DFT results

crystal, system, functional, "Bader charge of O (one atom 2.3 Å from the defect's centre, the lower in value of 2 sorts there) [e]", "Bader charge of O (one atom 2.3 Å from the defect's centre, the higher in value of 2 sorts there) [e]", Bader charge of O (one atom 2.4 Å from the defect's centre) [e], Bader charge of O (one atom 2.6 Å from the defect's centre) [e], Bader charge of Hf (one atom 2.6 Å from the defect's centre) [e], Bader charge of Hf (one atom 2.7 Å from the defect's centre) [e]
monoclinic hafnium dioxide, "Ti–C complex (Ti_Hf–C_O), q = -2, 4-fold coordinated O site, host O–Hf bond lengths 2.14–2.25 Å", r2SCAN, -1.33, -1.26, -1.32, -1.28, 2.52, 2.53